[EAM (force field)] Pt5Pd (P4/mmm), (110) surface, 3.9 Å film: surface energy = 2.26 J m-2
[PBEsol+U] monoclinic silver permanganate (010) surface (P21/c), 8.3 Å thick film (remark: doubtful: it includes the strain energy of another functional's geometry): surface energy = 0.31 J m-2
[r²SCAN] MgCuP (P63mc), (10-10) surface, 10.2 Å film: surface energy = 1.04 J m-2
[SevenNet-l3i5 (machine-learned potential)] tetragonal MnIr4 (110) surface (I4/m), 4.2 Å thick film (remark: not the ground state): surface energy = 3.02 J m-2
[r²SCAN] trigonal HfTiN2 (10-10) surface (P-3m1), 8.9 Å thick film: surface energy = 2.61 J m-2
[PBEsol] CaLaPd4Ge2 (P-6m2), (11-20) surface, 8.7 Å film: surface energy = 1.19 J m-2
[r²SCAN] tetragonal CaFePN (100) surface (P4/nmm), 3.6 Å thick film (remark: doubtful): surface energy = 1.61 J m-2
[PBEsol] monoclinic BaLa2SnO6 (001) surface (P21/c), 8.7 Å thick film: surface energy = 1.10 J m-2